{"compound": "low-density non-crystalline InGaZnO₄ (mass density 4.75 g/cm³)", "system": "O atom (bonded to 1 Ga and 2 Zn; 3.82 Å from the defect) at interstitial H (charge -1; as a hydroxyl; nearest metals Ga at 2.3 Å, Zn at 2.4 Å, In at 2.6 Å, Zn at 2.9 Å and In at 3.0 Å)", "method": "HSE06 on r2SCAN geometries", "remark": "such values missed their lab check; a learned potential made the glass; metals trap two of the electrons, and in HSE06 such forms are almost never as stable as charge +1", "¹⁷O NMR quadrupolar coupling parameter C_Q [MHz]": 4.76}
{"compound": "non-crystalline In–Ga–Zn oxide with [In]:[Ga]:[Zn] = 5:1:3", "system": "O atom (bonded to 2 In and 2 Zn at 1.94 to 2.22 Å), undefected host, quenched structure no. 2", "method": "HSE06 on r2SCAN geometries", "remark": "such values missed their lab check; a learned potential made the glass", "¹⁷O NMR quadrupolar coupling parameter C_Q [MHz]": 3.18}